## triclinic Li$_{3}$WO$_{4}$ (P$\bar{1}$)
r²SCAN+U results
electron effective mass along c: 1.8 m_e
electron effective mass along an axis tilted 2 degrees from [1$\bar{1}$0]: 2.6 m_e
electron effective mass along [110]: 22 m_e

## trigonal BiAlIrO$_{6}$ (P$\bar{3}$1c)
r2SCAN results
⟨q$_{Bader}$⟩(Bi): 2.14 e
⟨q$_{Bader}$⟩(Al): 2.59 e
⟨q$_{Bader}$⟩(Ir): 2.25 e
⟨q$_{Bader}$⟩(O): -1.16 e

## CuYCaSeS2 (#63)
r2SCAN results
V$_{zz}$ at the S nucleus: 3.87 ×10²¹ V/m²
S quadrupolar asymmetry parameter η$_{Q}$: 0.14
magnitude of the S quadrupole coupling constant: 6.50 MHz
highest NQR transition frequency for S: 3.26 MHz

## tetragonal Ba$_{2}$MgAg$_{2}$ (P4/mbm)
r2SCAN results
magnitude of the Mg quadrupole coupling constant: 2.13 MHz
highest NQR transition frequency for Mg: 0.639 MHz
V$_{zz}$ at the Ag nucleus: 7.49 ×10²¹ V/m²
Ag quadrupolar asymmetry parameter η$_{Q}$: 0.28

## rhombohedral BaNiRhCu (R3m)
r2SCAN results
magnitude of the Ni quadrupole coupling constant: 22.1 MHz
highest NQR transition frequency for Ni: 11.0 MHz
V$_{zz}$ at the Rh nucleus: -2.77 ×10²¹ V/m²
Rh quadrupolar asymmetry parameter η$_{Q}$: 0.00
V$_{zz}$ at the Cu nucleus: 4.80 ×10²¹ V/m²
Cu quadrupolar asymmetry parameter η$_{Q}$: 0.00

## Zr2Sb (I4/mmm)
r2SCAN results
Re(ε) at 633 nm: -3.2
ε$_{2}$ at 633 nm: 16

## rhombohedral Ge$_{2}$TeI$_{2}$ (R$\bar{3}$m)
r²SCAN+rVV10 results
energy separation between the two highest valence bands: 1.00 eV

## tetragonal LiTlHg$_{2}$S$_{4}$ (I$\bar{4}$2m)
r²SCAN+rVV10 results
shortest Li–S distance: 2.41 Å
shortest Hg–S distance: 2.55 Å
shortest Tl–S distance: 2.55 Å

## tetragonal AcRuOsSi$_{2}$ (I$\bar{4}$m2)
r2SCAN results
lightness in the CIE L*a*b* color space: 71
CIELAB red-green coordinate a*: -3
b* value: 3
CIE 1976 a,b chroma: 4

## rhombohedral Sr$_{3}$La$_{3}$ScSe$_{8}$ (R$\bar{3}$m)
r²SCAN+rVV10 results
V$_{zz}$ at the Sr nucleus: -1.79 ×10²¹ V/m²
Sr quadrupolar asymmetry parameter η$_{Q}$: 0.86
magnitude of the Sr quadrupole coupling constant: 13.2 MHz
highest NQR transition frequency for Sr: 2.06 MHz
V$_{zz}$ at the La nucleus: -3.46 ×10²¹ V/m²
La quadrupolar asymmetry parameter η$_{Q}$: 0.39

## orthorhombic Ca$_{3}$NiSn$_{4}$ (Pmmn), 119Sn Mössbauer spectrum
r2SCAN results
site-averaged isomer shift δ$_{IS}$ (CaSnO$_{3}$ or SnO$_{2}$ reference): 2.09 mm/s

## Mn2F7 (P-1)
r²SCAN+U+rVV10 shifted to the HSE06 gap results
zero-frequency electronic refractive index: 1.63
high-frequency dielectric constant ε$_{∞}$: 2.66
index of refraction n for 589 nm light: 1.66
zero-frequency electronic birefringence Δn(0): 0.163
birefringence Δn at 589 nm: 0.177
Abbe no.: 28

## triclinic Ca$_{10}$InNb$_{5}$O$_{24}$ (P1)
r2SCAN results
m*$_{DOS}$ (electrons): 3.6 m_e
effective conduction band density of states (300 K): 1.7e+20 cm^-3
energy distance from the lowest conduction band to the next: 0.17 eV
hole effective mass m$_{h}$*: 11 m_e
hole DOS mass m$_{dh}$: 9.3 m_e
N$_{v}$ at 300 K: 7.1e+20 cm^-3

## LaRh4Sn (F-43m)
r2SCAN results
interband contribution to ε$_{2}$ at 0.5 eV: 114
interband contribution to ε$_{2}$ at 0.75 eV: 58
interband contribution to ε$_{2}$ at 1 eV: 55
interband contribution to ε$_{2}$ at 1.25 eV: 42
interband contribution to ε$_{2}$ at 1.5 eV: 49
interband contribution to ε$_{2}$ at 2 eV: 26

## tetragonal MgZr$_{4}$Ag (P4/mmm)
r2SCAN results
remark: metallic, and in good metals electrons carry most of the heat
electronic thermal conductivity κ$_{e}$ at 300 K estimated using the Wiedemann-Franz law: 14 W m-1 K-1
Pugh's ductility index (B/G): 2.55
longitudinal acoustic velocity: 4.25 km s⁻¹
transverse sound velocity: 2.16 km s⁻¹
Debye sound velocity v$_{D}$: 2.42 km s⁻¹
Debye temperature: 256 K
κ$_{L}$,min: 0.60 W m-1 K-1

## tetragonal MgNi$_{4}$Sn$_{6}$ (I$\bar{4}$2m)
r2SCAN results
Ni 3d partial density of states at the Fermi level per eV per Ni atom: 0.44
Sn 5s partial density of states at the Fermi level per eV per Sn atom: 0.12
Sn 5p partial density of states at the Fermi level per eV per Sn atom: 0.29